DFT results

r2SCAN run on Mn3FeIr2 (space group Imma) finished: density ρ = 12.50 g/cm³, energy relative to the most stable decomposition products = 48 meV atom⁻¹, cohesive energy = 5.08 eV/atom, N(EF) = 0.50 per eV per atom
r2SCAN run on B3 MgSe finished: net spin moment = 0.0 μ_B/atom
r2SCAN run on Al3N4Y (space group #26) finished: calculated band-gap energy = 1.2 eV
r2SCAN+rVV10 run on Mg9N2Te6 (space group #115) finished: calculated minimum direct band gap = 2.12 eV
r2SCAN run on AlCr8Cu2S16Sc (space group #115) finished: ΔEf = -1.1 eV/atom
HSE06 run on Pb7SnTe8 (space group #225) (remark: without spin-orbit coupling) finished: calculated band-gap energy = 0.7 eV
HSE06 run on Al2Be6O9 (space group #162) finished: volume = 7 Å³/atom
r2SCAN run on AsI2RbSr2 (space group #59) finished: net spin moment = 0.0 μ_B/atom
r2SCAN+U run on Fe2MoO5 (space group #11) finished: calculated minimum direct band gap = 1.28 eV
PBEsol run on Ba3NiPd5 (space group #164), compare: mixture finished: V_PBEsol = 19.99 Å³/atom, E_form at the PBEsol level = -0.502 eV/atom
HSE06 run on F3Mn2 (space group #216) finished: ΔEf = -2.4 eV/atom
r2SCAN run on Li2N5Ti2V (space group #5) finished: net spin moment = 0.0 μ_B/atom
r2SCAN+rVV10 run on BiPaS4 (space group #26) finished: net spin moment = 0.0 μ_B/atom
PBEsol run on Nb4Mn6ZnGa (space group P-3m1) (remark: the magnetic order is undecided) finished: largest atomic magnetic moment = 0.34 μB, magnetisation μ0M = 0.14 T, abs((N_↑ − N_↓)/(N_↑ + N_↓)) at EF = 45 %, lowest energy among non-FM spin configurations, referenced to FM = 1 meV per magnetic atom
r2SCAN run on CoGe2Mn2 (space group #62) finished: stabilisation energy of spiral magnetic order with respect to the lowest-energy collinear order = 0.0 meV per magnetic atom, spin-spiral rotation angle per unit length = 0 ° per nm, angle away from parallel or antiparallel alignment for the spiral's nearest rotating spins = 0.00 degrees
r2SCAN+rVV10 run on F2In (space group #10), no spin finished: ΔEf = -2.5 eV/atom